DFT results

Compound & Symmetry & Case & Functional & Remark & Result \\
\hline
EuHg & Pm-3m & (110) surface, 5.4 Å film & PBEsol+SOC & doubtful & density of states within about 0.2 eV of the Fermi level 1.796 states/eV per atom \\
orthorhombic MgVO3 & Cmcm & W_V defect, 1 out of 8 & HSE06 & - & substitution energy 3.99 eV \\
monoclinic Al5GaSe6 & Cm & - & PET-OMAD-S+D3(BJ) (machine-learned potential) & - & formation energy -0.59 eV/atom \\
rhombohedral InAu3Sn3 & R-3 & (10-11) face, thickness t = 13.1 Å & r2SCAN & - & mean distance to the nearest neighbour 2.763 Å; distance between the film's outermost nuclei 11.44 Å; shortest distance between two atoms 2.732 Å \\
tetragonal WFeIr2 & P4/mmm & neutral V_Fe defect, 32-site supercell & PBEsol & - & density of states within about 0.4 eV of the Fermi level 0.724 states/eV per atom; net spin moment of the cell 0.054 μB; largest spin moment on one atom 0.064 μB \\
Hf2TiV2S10 & P-3m1 & - & r²SCAN+rVV10 & - & density of states within about 0.4 eV of the Fermi level 0.320 states/eV per atom; spin polarisation near the Fermi level 79.17 %; largest spin moment on one atom 1.247 μB \\
Nb3Rh & Pm-3n & Mo substituting for Nb, 1 in 24 & PBEsol & - & substitution energy 0.35 eV \\
monoclinic Hf3TiS2Se6 & C2 & isolated sheet, 2 monolayers & HSE06+D3 & - & mean distance to the nearest neighbour 2.540 Å; height between the outermost atoms 9.495 Å; mean spacing of the layers 6.300 Å \\
stannite-type Cu2HgSiTe4 & - & Pd_Cu defect, 1 out of 8 & r²SCAN+D3(BJ) & - & substitution energy 0.29 eV \\
trigonal Ti2WRu6Al3 & P-3m1 & Ag_Ti defect, 1 out of 6 & r2SCAN & - & density of states within about 0.4 eV of the Fermi level 0.286 states/eV per atom \\
monoclinic Y3Co7Si2 & C2/m & - & r²SCAN+rVV10 & - & density of states within about 0.4 eV of the Fermi level 0.697 states/eV per atom; spin polarisation near the Fermi level -30.39 %; largest spin moment on one atom 1.769 μB \\
hexagonal Pt3Ag & P-6m2 & neutral C_i defect, Pt-rich case, periodic cell with 36 atoms & HSE06 & doubtful: it includes the strain energy of another functional's geometry & formation energy 1.18 eV \\